Q: What does transition-state theory on r2SCAN+rVV10 (no better than guessing on published processes) give for the initial uptake of MoCl5 after the inhibitor aniline (100 Pa; a full layer wherever it stays) on clean Mo(110) vs. β-Si<sub>3</sub>N<sub>4</sub>(0001) bearing 6.0 OH/nm² and 6.0 NH/nm² (p<sub>precursor</sub> = 10 Pa) (remark: this method missed its lab check on sticking probabilities; first steps on ideal surfaces, not a film's selectivity; the limits are for a further step that takes 1 s or no time; the slab has a lower form; this approach missed its lab check on selectivity; uptake on hydroxylated Si3N4 may be too high)?
A: The lower bound of log10 of the Mo(110)-to-hydroxylated-Si<sub>3</sub>N<sub>4</sub> uptake-rate ratio at 250 °C is 0.0, the lower bound of log10 of the Mo(110)-to-hydroxylated-Si<sub>3</sub>N<sub>4</sub> uptake-rate ratio at 400 °C is 3.0, the lower bound of log10 of the Mo(110)-to-hydroxylated-Si<sub>3</sub>N<sub>4</sub> uptake-rate ratio at 550 °C is 2.4, the upper limit of log10 of the uptake rate on Mo(110) over that on hydroxylated Si<sub>3</sub>N<sub>4</sub> at 250 °C is 4.8, the upper limit of log10 of the uptake rate on Mo(110) over that on hydroxylated Si<sub>3</sub>N<sub>4</sub> at 400 °C is 4.8 and the upper limit of log10 of the uptake rate on Mo(110) over that on hydroxylated Si<sub>3</sub>N<sub>4</sub> at 550 °C is 4.7.